1. B-O hydrolysis step in the dissolution of borosilicate glass by liquid water (cluster model B(OH)$_{2}$-OSi(OH)$_{3}$), associative pathway in pure water, 6 extra explicit H2O: ωB97M-V/C-PCM//B3LYP-D4 (remark: this method missed its lab check; in ωB97M-V/SMD it lies below a neighboring minimum, so is no barrier from that side) Gibbs energy of the second transition state relative to the separated reactants (H transfer, 25 °C) 31.6 kJ/mol, Gibbs energy of the fourth transition state relative to the separated reactants (B-O breaks, 25 °C) 42.0 kJ/mol
2. V (Im-3m), in tension along [100], other stresses relaxed: r²SCAN (remark: past the first instability in r2SCAN) lowest phonon frequency (over a small supercell's wavevectors without the translations, negative if imaginary, at 7.5% tensile strain) 2.54 THz, lowest phonon frequency (over a small supercell's wavevectors without the translations, negative if imaginary, at 10% tensile strain) 2.38 THz, lowest phonon frequency (over a small supercell's wavevectors without the translations, negative if imaginary, at 15% tensile strain) 1.44 THz
3. reactant complex of the gas-phase ligand exchange Co(tmeda)Cl2 + Zn(C2H5)2 → Co(tmeda)(C2H5)Cl + Zn(C2H5)Cl, quartet; tmeda: tetramethylethylenediamine: ωB97M-V//ωB97X-D3(BJ) (remark: not checked against measurements) enthalpy at 298 K relative to the separated reactants -49.2 kJ/mol
4. α-quartz silica (P3$_{2}$21, no. 154), Hg atom occupying a Si lattice site (Hg$_{\mathrm{Si}}$), charge -1, spin 1/2, about C2 symmetry, nucleus: O with 1 Si at 1.59 Å and 1 Hg at 1.98 Å, 1.98 Å from the atom with the most spin, mean of 2 alike: HSE isotropic ¹⁷O hyperfine coupling a -13.5 MHz, axial ¹⁷O hyperfine coupling b (A∥ = a + 2b) -22.3 MHz, quadrupole coupling eQVzz/h of ¹⁷O -6.46 MHz, field-gradient asymmetry η 0.58, net spin on the atom (in its Voronoi cell) 0.125 electrons, net s spin on the atom (in its PAW sphere) 0.003 electrons
5. abstraction Al(CH$_{3}$CH(CH$_{3}$)O)(CH$_{3}$)$_{2}$ + Cl → Al(CH$_{3}$CH(CH$_{2}$)O)(CH$_{3}$)$_{2}$ + HCl in the gas phase: r2SCAN-D4//ωB97X-D3(BJ) reaction enthalpy at 298 K -19.5 kJ/mol
6. reaction SiHCl3* → SiCl3* + H* on Si-terminated PtSi(011) (axes b < a < c) precovered with 3.8 CH2CHCH2 per nm², slab cell with a surface area of 1.58 nm²: rev-vdW-DF2 (remark: this method missed its lab check on clean surfaces' barriers; the barrier may be too high, as the path starts above the reactants' lowest state) activation barrier from the adsorbed reactant 0.98 eV, energy of the transition state relative to the gas-phase reactant 0.54 eV
7. bare Si(100), with buckled dimers (p(2×2)), surface Si atom (bonded to 3 Si, and to C of the adsorbate; 0.3 Å below the adsorbate-free surface's top heavy atom; one of 2 alike) beside intact adsorbed phenol, coverage 0.85 per nm²: HSE06 ΔSCF on r2SCAN+rVV10 geometries core-level Si 2p3/2 binding energy (from the vacuum level of the adsorbate-free surface, calibrated to one measured line) 104.30 eV, core-level Si 2p3/2 binding-energy shift (relative to the substrate's own line) 0.01 eV
8. solid C3H9BF3P (SMILES C[P+](C)(C)[B-](F)(F)F), P21/m molecular crystal with 2 formula units in the primitive unit cell: rev-vdW-DF2 (remark: this method missed its lab check on differences between like compounds; probably too high, as the crystal has no thermal expansion or disorder) sublimation entropy at 298 K and 1 bar 201 J/(mol K)
9. 4H-SiC(000$\bar{1}$) with one H on each top C atom, etch step (*Si)3CH + Br(g) → (*Si)3C• + HBr(g) (Br• taking H), 0.98 nm² slab cell: rev-vdW-DF2//r2SCAN+rVV10 (remark: not checked against measurements; on the hexagonally stacked one of this polytype's two terraces; the gas has taken charge in one state, which semilocal DFT tends to put too low; without the halogen atom's spin-orbit coupling) adsorption energy before reaction (negative if bound) -1.08 eV
10. surface step Al(CH$_{3}$)$_{3}$(ads) → Al(CH$_{3}$)$_{2}$(ads) + CH$_{3}$(ads) on Al/Ni-terminated NiAl(110) with a preadsorbed acac coverage of 2.4 nm⁻², 1.64 nm² cell, acac: acetylacetonate: r2SCAN+rVV10//rev-vdW-DF2 (remark: this method puts whole depositions too far uphill) reaction energy (each species adsorbed separately) -0.66 eV
11. amorphous indium gallium zinc oxide with an atomic ratio of In:Ga:Zn = 1:4:1, Zn atom (bonded to 4 O; 2.73 Å from the defect) at interstitial H (charge -1; as a hydroxyl; nearest metals Ga at 2.4 Å, Ga at 2.6 Å, Zn at 2.7 Å, Ga at 2.8 Å and In at 3.0 Å): r²SCAN (remark: not checked against measurements; a learned potential made the glass; it may ionize in a larger cell; metals trap two of the electrons, and in HSE06 such forms are almost never as stable as charge +1; without the cell's charged background, about 0.2 eV higher per unit of positive charge; with the core hole its sign may differ) initial-state Zn 1s binding-energy shift (relative to its element's mean in the defect-free film) -0.14 eV, initial-state Zn 1s binding-energy shift (relative to the same atom without the defect) -0.13 eV
12. H_i near the Si$_{3}$N$_{4}$/GaN interface, both polar faces of GaN, 2.3 Å from interface 1 on the GaN side, Ga-polar GaN(0001)/Si$_{3}$N$_{4}$, bound to 1 N in the +1 charge state and 2 Ga in the -1 state: HSE (remark: one site in one model; this method missed its lab check) transition level above valence band of GaN (+1/-1) 2.82 eV, transition level below conduction band of GaN (+1/-1) 0.39 eV, transition level above valence band of amorphous Si3N4 (+1/-1) 2.28 eV, transition level below conduction band of amorphous Si3N4 (+1/-1) 2.17 eV
13. a free-standing (001) film of 6 cation layers cut from monoclinic (P21/c) Hf0.5Zr0.5O2, Hf and Zr in alternate planes, 2×1 cell, bare, doped with 1 Ca for Hf and 1 O vacancy per 53 Å² cell, dopants in the middle layers: PBEsol on r2SCAN+rVV10 geometries (remark: not checked against measurements) solution energy (taking up rock-salt CaO and giving off monoclinic HfO2) 1.033 eV per Ca
14. zinc-blende gallium antimonide (F$\bar{4}$3m, no. 216), Si atom occupying a Sb lattice site paired with a H interstitial defect (Si$_{\mathrm{Sb}}$–H$_{\mathrm{i}}$), ground-state configuration in each charge state: r²SCAN (remark: not checked against measurements) relaxation volume (charge 0) -2.7 Å³, slope of the formation energy with tensile biaxial strain in the (001) plane (charge 0) 10 meV/%, slope of the formation energy with tensile strain under uniaxial stress along [110] (charge 0, minimum over orientations) -4 meV/%, slope of the formation energy with tensile strain under uniaxial stress along [110] (charge 0, maximum over orientations) 15 meV/%
15. (0001) β-Si$_{3}$N$_{4}$ bearing 6.0 Si-H bonds and 6.0 NH groups per nm², etch step (*N)2(*NH)SiH + HF(g) + NH3(g) → (*N)2(*NH)SiF + H2(g) + NH3(g) (HF replacing H, with NH3 as the proton's relay), A$_{cell}$ = 1.50 nm²: RPBE//r2SCAN+rVV10 (remark: not checked against measurements) co-adsorption energy of both molecules before reaction (negative if bound) -0.56 eV, reaction energy (from the separated reactants to the separated products) -1.32 eV, reaction energy (from the separated reactants to the adsorbed products, before desorption) -1.27 eV, desorption energy of both gaseous products -0.05 eV
16. clean Ru(0001) surface, band of the symmetric Ru-C stretch of CH bonded to two C and Ru (mixed with the skeletal bend at CH bonded to two C and Ru; one mode per cell) at the reacting site before the step C5H5* → C5H4* + H* (earlier: Cp is adsorbed alone), 1.0 nm² per periodic cell: r2SCAN+rVV10 (remark: such values missed their lab check in r2SCAN+rVV10) harmonic wavenumber 309 cm-1, harmonic wavenumber with D in place of H 304 cm-1
17. Ta$_{2}$C (tantalum hemicarbide) (P$\bar{3}$m1, no. 164), Pt atom occupying a Ta lattice site (Pt$_{\mathrm{Ta}}$): PBEsol on r2SCAN geometries (remark: not checked against measurements) solution energy (against bulk Pt and bulk Ta) 2.14 eV
18. m-hafnium oxide, In atom occupying a Hf lattice site paired with a Ti atom occupying a Hf lattice site (In$_{\mathrm{Hf}}$–Ti$_{\mathrm{Hf}}$), charge 0, spin 1/2, about C1 symmetry, nucleus: Hf with 7 O at 2.04 to 2.21 Å, 2.21 Å from the atom with the most spin: DD-PBE0 on HSE06 geometries (remark: hardly checked against measurements for such a metal; a lower, rearranged state exists; the isotropic part lacks core polarization) isotropic ¹⁷⁷Hf hyperfine coupling a -14.8 MHz, axial ¹⁷⁷Hf hyperfine coupling b (A∥ = a + 2b) -0.64 MHz
19. cubic indium phosphide (F$\bar{4}$3m, no. 216), Be atom occupying an In lattice site paired with a P-on-In antisite (Be$_{\mathrm{In}}$–P$_{\mathrm{In}}$), ground-state configuration in each charge state: DD-r2SCAN relaxation volume (charge 0) -35.4 Å³, slope of the formation energy with tensile biaxial strain in the (001) plane (charge 0, minimum over orientations) 136 meV/%, slope of the formation energy with tensile biaxial strain in the (001) plane (charge 0, maximum over orientations) 146 meV/%, slope of the formation energy with tensile strain under uniaxial stress along [110] (charge 0, minimum over orientations) 31 meV/%, slope of the formation energy with tensile strain under uniaxial stress along [110] (charge 0, maximum over orientations) 104 meV/%
20. W-site-doped 2H-WS$_{2}$ (P63/mmc) with an atomic ratio V/(W + V) of 3.12% (5.7×10²⁰ cm⁻³), layered bulk crystal, periodic neutral dopants, pristine r2SCAN+rVV10 cell, no SOC: HSE06 on r2SCAN+rVV10 geometries (remark: this method missed its lab check) optical effective mass of the holes 0.705 m_e, unscreened plasma energy 1.06 eV
21. interstitial H in amorphous In2O3 (in cells of 150 atoms), number of atoms: 150, sample index: 4, Fermi level: CBM, reference: ½H$_{2}$: r²SCAN (remark: a learned potential made the glass; not checked against measurements) formation energy at the most stable site (charge +1) -1.76 eV, formation energy at the most stable site (charge -1, counting only the hydride at -1) 1.48 eV
22. MgO (magnesium oxide) (Fm$\bar{3}$m, no. 225), Ga atom occupying a Mg lattice site paired with a H interstitial defect (Ga$_{\mathrm{Mg}}$–H$_{\mathrm{i}}$), charge -1, spin 1/2, about C3v symmetry, nucleus: Mg with 6 O at 2.01 to 2.12 Å, 4.29 Å from the atom with the most spin, mean of 3 alike: PBEsol on HSE06 geometries (remark: this charge is never the stable one; the isotropic part lacks core polarization) isotropic ²⁵Mg hyperfine coupling a -9.34 MHz, axial ²⁵Mg hyperfine coupling b (A∥ = a + 2b) -0.36 MHz
23. bare α-Al2O3(0001), ordered monolayer of the carboxylic acid C7H5F9O2 (R-COOH → RCOO* + H*, R = 1H,1H,2H,2H-perfluorohexyl, H* on a surface anion), 3.41 molecules per nm², 2 per cell: rev-vdW-DF2 number of gauche bonds in the tails 0 per cell, mean number of bonds to the surface 1.5 per molecule, mean bond length from the molecule's O to the surface's Al 1.85 Å
24. amorphous In-Zn mixed oxide with a molar In-to-Zn ratio of 2:1, In atom (bonded to 6 O at 2.16 to 2.33 Å), defect-free, melt-quenched sample 8: LAK on r2SCAN geometries (remark: such values missed their lab check, which had only other elements; a learned potential made the glass) quadrupole coupling C_Q of ¹¹⁵In 189 MHz
25. clean (101)-oriented anatase-type TiO$_{2}$ surface, C atom (bonded to O and 2 C, and to O of the surface) of intact adsorbed hexafluoroacetylacetone (enol), at a coverage of 0.86/nm²: PBEsol ΔSCF on r2SCAN+rVV10 geometries (remark: not checked against measurements; at best metastable, as a reacted form is lower) core-level C 1s binding-energy shift (relative to C bonded to O and 2 C in gaseous Hhfac, 1.31, 1.36 and 1.52 Å from its heavy neighbours) -0.39 eV
26. BiSbTe3 (P2/m), Ba on Bi's site, an ordered alloy: HSE06 + a hydrogenic model with r2SCAN's band mass (remark: an unsure finite-size correction; spin-orbit coupling matters here, and is left out; this method missed its lab check) transition level above valence band (0/-1) 0.00 eV, transition level below conduction band (0/-1) 0.63 eV
27. an As vacancy near the interface of Al2O3 on In-terminated InAs(001), 2.0 Å into the InAs from interface 1, the upper cation-terminated (001) face of InAs against Al2O3, at a site bonded to 4 In, Fermi level at the VBM of InAs, against grey As: HISS (remark: one site in one model; includes a wider rearrangement of the stack; not checked against measurements) formation energy (charge -2) 5.66 eV
28. polar orthorhombic (Pca21) Hf0.5Zr0.5O2, (101) film at 0% biaxial strain, one quasi-random Hf16Zr16O64 cell, uniform polarization reversal with oxygen crossing the cation planes, through Pbcm: r2SCAN+rVV10 mean travel of the anions relative to the cations 0.691 Å, effective charge of an anion over its travel -2.03 e
29. ordered monolayer of NbOI$_{2}$-type TaOFCl with alternating Cl and F bridges whose metals pair up across Cl, optimized after seeding polar displacements: LDA (remark: not checked against measurements; it has no polar well) lattice constant along the metal-oxygen chain axis 3.814 Å, lattice constant along the halogen-bridged axis 6.154 Å, thickness between its outer atomic planes 3.83 Å, metal dimerization (long minus short metal-metal distance across the halogen bridges) 0.407 Å
30. gas-phase reaction HfCp2Cl2 + Si(NH2)4 → Hf(NH2)CpCl2 + Si(NH2)3(cyclo[CHCHCHCHCH]), second reactant: a molecular model of an amino group; surface modeled: silicon nitride: transition-state theory with Eckart tunneling on PW6B95-D3(BJ)//ωB97X-D3(BJ) (remark: not checked against measurements; another of the model's groups binds in the highest saddle, which may lie too low) log10 of the rate constant in cm³ molecule⁻¹ s⁻¹ (100 °C, high-pressure limit) -32.2, log10 of the rate constant in cm³ molecule⁻¹ s⁻¹ (200 °C, high-pressure limit) -29.0, log10 of the rate constant in cm³ molecule⁻¹ s⁻¹ (300 °C, high-pressure limit) -26.9, log10 of the rate constant in cm³ molecule⁻¹ s⁻¹ (400 °C, high-pressure limit) -25.4
31. cubic yttrium oxide (Ia$\bar{3}$, no. 206), Ge atom occupying an Y lattice site (Ge$_{\mathrm{Y}}$), Y site with O coordination number 6 and average bond distance 2.28 Å, supercell moment 1 μB for charge 0, 0 μB for charge -1: r2SCAN + one-dimensional multiphonon theory with HSE06 coupling (remark: one charge is never the lowest (negative U); one vibration describes it poorly; the host also self-traps holes; other routes probably dominate; such values missed their lab check badly, and real capture can be far faster) direct multiphonon capture cross-section at 300 K (hole capture at charge -1) 2.5e-17 cm²
32. adsorbate-free GaAs(110), etch step CH2F2(g) → CH2F (on 1 As) + F (on 1 Ga) (CH2F2 breaking its C-F bond), A$_{cell}$ = 1.35 nm²: transition-state theory on rev-vdW-DF2//r2SCAN+rVV10 (remark: not checked against measurements) log10 of the rate of crossing the barrier in s⁻¹ (from the gas at 1 Torr, per free site, 25 °C) -8.3, log10 of the rate of crossing the barrier in s⁻¹ (from the gas at 1 Torr, per free site, 250 °C) -4.0, log10 of the rate of crossing the barrier in s⁻¹ (from the gas at 1 Torr, per free site, 600 °C) -1.5, log10 of the rate constant of crossing the barrier in s⁻¹ (from the adsorbed state, 25 °C) -1.8, log10 of the rate constant of crossing the barrier in s⁻¹ (from the adsorbed state, 250 °C) 4.0, log10 of the rate constant of crossing the barrier in s⁻¹ (from the adsorbed state, 600 °C) 7.2